Computed values

formula  system  method  remark  result
vacant Al site near the interface of SiO2 on both polar faces of Al0.25Ga0.75N  5.8 Å into the Al0.25Ga0.75N from interface 1, the metal face, (0001), of Al0.25Ga0.75N against SiO2, site bonded to 4 N  HSE  one site in one model; the defect moves or rebonds away from this site; not converged with the cell's size; an unsure charge correction; this method missed its lab check  E_t − E_v (+3/0), a-SiO2 2.12 eV; E_CBM(a-SiO2) − ε(+3/0) 5.35 eV
O vacancy near the SiO2/4H-SiC(1-100) interface  5.5 Å from interface 1 in a-SiO2, coordinated by 2 Si  HSE  one site in one model; a metastable level; this method missed its lab check  E_t − E_v (+1/0), a-SiO2 2.54 eV; E_CBM(a-SiO2) − ε(+1/0) 4.93 eV
H interstitial (H_i) near the interface, o-Hf0.5Zr0.5O2(100) on a-SiO2  2.3 Å on the Hf0.5Zr0.5O2 (orthorhombic) side of interface 1, bonded to 1 oxygen at charge +1 but to 1 silicon at charge -1  HSE  one site in one model; a metastable level; the H stays a proton, with its electrons on the stack's own atoms; its depth differs with its charge; this method missed its lab check  E_t − E_v (0/-1), a-SiO2 2.35 eV; E_CBM(a-SiO2) − ε(0/-1) 5.12 eV
interstitial-type O defect near the boundary of non-crystalline SiO2 on non-crystalline InGaZnO4  site in a-InGaZnO4 at 3.7 Å from interface no. 1, bound to 1 O in the +2 state and to 2 Ga plus 1 In in the -2 state  HSE  one site in one model; the glass itself may hold the carrier; includes a wider rearrangement of the stack; the defect moves or rebonds away from this site; not converged with the cell's size; its depth differs with its charge; this method missed its lab check  E_t − E_v (0/-2), a-SiO2 2.37 eV; E_CBM(a-SiO2) − ε(0/-2) 5.11 eV
Si vacancy near the SiO2/Si0.75Ge0.25(001) interface (Si0.75Ge0.25 strained to Si)  7.8 Å into Si0.75Ge0.25 from interface 1, local environment 1 Ge + 3 Si  HSE  one site in one model; this method missed its lab check  E_t − E_v (-1/-2), a-SiO2 4.43 eV; E_CBM(a-SiO2) − ε(-1/-2) 3.04 eV
interstitial hydrogen near the SiO2/Si(001) heterointerface  bonded to 2 Si (charge +1) or 1 Si (charge -1), 1.2 Å into Si from interface 1  HSE  one site in one model; a metastable level; this method missed its lab check  E_t − E_v (0/-1), a-SiO2 4.25 eV; E_CBM(a-SiO2) − ε(0/-1) 3.22 eV